Compound  Theory  Remark  Result
Ge0.21875Si0.78125/Ge0.375Si0.625 heterojunction on Si(001)  HSE06 + SOC  -  band offset CBM(second layer) − CBM(first layer) 0.062 eV; band offset VBM(first layer) − VBM(second layer) -0.162 eV; theoretical band gap of the first layer 0.956 eV; theoretical band gap of the second layer 0.856 eV
GaSb0.5As0.5/Ga0.75In0.25As heterojunction on InP(001)  HSE06 + SOC  -  band offset CBM(second layer) − CBM(first layer) -0.398 eV; band offset VBM(first layer) − VBM(second layer) 0.265 eV; theoretical band gap of the first layer 0.741 eV; theoretical band gap of the second layer 0.609 eV
RbLaO2 (10-14) [R-3m] on CdZnTe2 (100) [P-4m2] [zincblende (110)]  r2SCAN+rVV10  -  work per unit area to separate the interface into two free surfaces 0.46 J m-2; closest atomic contact across the interface 2.13 Å; interface dipole (ID) -1.57 eV
La2O3 (0001) [P-3m1]/AlInP2 (100) [P-4m2] [zincblende (110)] junction  r2SCAN+rVV10 with HSE06 band edges  -  band offset VBM(film) − VBM(substrate) -2.32 eV; band offset CBM(film) − CBM(substrate) 0.77 eV
β-Ga2O3/β-Al0.75In0.5Ga0.75O3 on β-Ga2O3(001)  a dielectric-dependent hybrid + SOC  this method failed a lab check: barrier for holes  band offset VBM(first layer) − VBM(second layer) -0.112 eV
CuZn (110)/SrMoO4 (112) stack  r2SCAN+rVV10  this method failed a lab check: a work of adhesion's change between two substrates  reversible work per unit area to separate the interface into two free surfaces 0.63 J m-2; work of adhesion (capped at twice the metal surface energy) 0.63 J m-2; equilibrium wetting angle θeq 128 degrees
interface between Er2Pt and AlN (000-1)  DFT-r2SCAN  -  areal energy density of the interface 1.24 J m-2
CaP (10-10) [P-62m]/TlSbTe2 (0001) [R-3m] junction  r2SCAN+rVV10 with HSE06 band edges  -  band offset VBM(film) − VBM(substrate) -0.22 eV